First-principles data

| compound | system | method | remark | segregation energy from the same sort of site in bulk CuAl2 (negative if bound) (most stable site) [eV] |
|---|---|---|---|---|
| Zn substituting for Cu at the (211) twin boundary of θ-CuAl$_{2}$ | with 1.36 solute atoms per square nanometre | RPBE | not checked against measurements; may include another fault beside the boundary | -0.17 |